Calculations on hexagonal GaNi<sub>2</sub>Eu [P6<sub>3</sub>/mmc] with HISS (remark: without LO-TO splitting) yield a highest-frequency Γ mode without LO–TO splitting of 254 cm⁻¹. Calculations on orthorhombic ZnZr<sub>2</sub>N [Cmcm] with PBEsol (remark: without LO-TO splitting) yield a highest-frequency Γ mode without LO–TO splitting of 549 cm⁻¹. Calculations on rhombohedral PbCdMg<sub>3</sub>O<sub>6</sub> [R3m] with PET-OMat-S (machine-learned potential) (remark: without LO-TO splitting) yield a highest-frequency Γ mode without LO–TO splitting of 598 cm⁻¹. Calculations on tetragonal CdK<sub>2</sub>SiS<sub>4</sub> [I-42m] with PET-MAD-S 1.6 (machine-learned potential) (remark: without LO-TO splitting) yield a highest-frequency Γ mode without LO–TO splitting of 518 cm⁻¹. Calculations on tetragonal Al<sub>2</sub>Pt<sub>3</sub>Co [P4mm] with MACE-MPA-0 (machine-learned potential) (remark: without LO-TO splitting) yield a highest-frequency Γ mode without LO–TO splitting of 267 cm⁻¹. With PBEsol, we obtain for rhombohedral Cd<sub>2</sub>AsCl [R3m] (remark: without LO-TO splitting) a highest-frequency Γ mode without LO–TO splitting of 212 cm⁻¹. With rVV10, we obtain for monoclinic C<sub>2</sub>H<sub>6</sub>N<sub>4</sub>Se<sub>2</sub> [P2<sub>1</sub>/c] (4.5 GPa) (remark: without LO-TO splitting) a highest-frequency Γ mode without LO–TO splitting of 3257 cm⁻¹. Calculations on tetragonal In<sub>2</sub>Ta<sub>3</sub>Zr<sub>3</sub> [I4mm] with PBEsol (remark: without LO-TO splitting) yield a highest-frequency Γ mode without LO–TO splitting of 203 cm⁻¹. With SevenNet-0 (machine-learned potential), we obtain for rhombohedral Bi<sub>7</sub>Al<sub>3</sub>Tl<sub>2</sub>In<sub>2</sub> [R3m] (remark: without LO-TO splitting) a highest-frequency Γ mode without LO–TO splitting of 240 cm⁻¹. With PET-OMat-S (machine-learned potential), we obtain for tetragonal Al<sub>4</sub>CoCr<sub>3</sub> [P4/mmm] (remark: without LO-TO splitting) a highest-frequency Γ mode without LO–TO splitting of 360 cm⁻¹. With rev-vdW-DF2, we obtain for rhombohedral InLaSe<sub>3</sub> [R3m] (remark: without LO-TO splitting) a highest-frequency Γ mode without LO–TO splitting of 223 cm⁻¹. Calculations on Mg3ZnIn2P2N8 [P1] with PBEsol (remark: without LO-TO splitting) yield a highest-frequency Γ mode without LO–TO splitting of 904 cm⁻¹. With PET-MAD-S 1.6 (machine-learned potential), we obtain for orthorhombic Ga<sub>4</sub>N<sub>2</sub>PSb [Amm2] (remark: without LO-TO splitting) a highest-frequency Γ mode without LO–TO splitting of 494 cm⁻¹. With MACE-MPA-0 (machine-learned potential), we obtain for cubic Bi<sub>2</sub>SnZn [Fm-3m] (remark: without LO-TO splitting) a highest-frequency Γ mode without LO–TO splitting of 76 cm⁻¹. Calculations on Li2PbGeSe4 [I-42m] with PBEsol (remark: without LO-TO splitting) yield a highest-frequency Γ mode without LO–TO splitting of 370 cm⁻¹. With LDA, we obtain for TaPd2Cu [I4/mmm] (remark: without LO-TO splitting) a highest-frequency Γ mode without LO–TO splitting of 236 cm⁻¹. Calculations on OsP4 [C2221] with MACE-MPA-0 (machine-learned potential) (remark: without LO-TO splitting) yield a highest-frequency Γ mode without LO–TO splitting of 480 cm⁻¹. With MACE-MPA-0 (machine-learned potential), we obtain for TiZnP2O8 [No. 12] (remark: without LO-TO splitting) a highest-frequency Γ mode without LO–TO splitting of 1073 cm⁻¹. Calculations on Ba4PtTeI2 [P2/m] with MACE-MPA-0 (machine-learned potential) (remark: without LO-TO splitting) yield a highest-frequency Γ mode without LO–TO splitting of 107 cm⁻¹. Calculations on ScMnIr [Imma] with PET-OMat-S (machine-learned potential) (remark: doubtful: it relaxed to a cell whose proportions differ from the given one's by over 8%; without LO-TO splitting) yield a highest-frequency Γ mode without LO–TO splitting of 314 cm⁻¹. With PET-OMat-S (machine-learned potential), we obtain for MoNi8 [I4/mmm] (remark: without LO-TO splitting) a highest-frequency Γ mode without LO–TO splitting of 281 cm⁻¹. With HISS, we obtain for hexagonal AlNb<sub>2</sub>TiC<sub>2</sub> [P6<sub>3</sub>/mmc] (remark: without LO-TO splitting) a highest-frequency Γ mode without LO–TO splitting of 711 cm⁻¹. With PET-MAD-S 1.6 (machine-learned potential), we obtain for Pb4ZnSe5 [R-3m] (remark: without LO-TO splitting) a highest-frequency Γ mode without LO–TO splitting of 171 cm⁻¹. Calculations on double perovskite PtZnLa<sub>2</sub>O<sub>6</sub> with MACE-MPA-0 (machine-learned potential) (remark: without LO-TO splitting) yield a highest-frequency Γ mode without LO–TO splitting of 569 cm⁻¹. With optB88-vdW, we obtain for RbHgBr3 [Pm-3m] (remark: without LO-TO splitting) a highest-frequency Γ mode without LO–TO splitting of 167 cm⁻¹. Calculations on monoclinic HfLi<sub>2</sub>Ba<sub>2</sub>S<sub>5</sub> [C2/m] with PBEsol (remark: without LO-TO splitting) yield a highest-frequency Γ mode without LO–TO splitting of 455 cm⁻¹. Calculations on rhombohedral In<sub>3</sub>Zn<sub>3</sub>Ag<sub>2</sub> [R32] with PET-OMat-S (machine-learned potential) (remark: without LO-TO splitting) yield a highest-frequency Γ mode without LO–TO splitting of 193 cm⁻¹. With MACE-MPA-0 (machine-learned potential), we obtain for trigonal Ga<sub>2</sub>In<sub>5</sub>BN<sub>8</sub> [P3m1] (remark: without LO-TO splitting) a highest-frequency Γ mode without LO–TO splitting of 1064 cm⁻¹. Calculations on Nb2WMoCo8 [P3m1] with SevenNet-l3i5 (machine-learned potential) (remark: without LO-TO splitting) yield a highest-frequency Γ mode without LO–TO splitting of 387 cm⁻¹. With WC, we obtain for NiSi2 [Fm-3m] (+1.5% biaxial strain in the (001) plane) (remark: without LO-TO splitting) a highest-frequency Γ mode without LO–TO splitting of 357 cm⁻¹. Calculations on cubic CuTi<sub>3</sub> [Pm-3m] with MACE-MPA-0 (machine-learned potential) (remark: without LO-TO splitting) yield a highest-frequency Γ mode without LO–TO splitting of 226 cm⁻¹. Calculations on MoIrNi [P21/m] with PBEsol (remark: without LO-TO splitting) yield a highest-frequency Γ mode without LO–TO splitting of 264 cm⁻¹.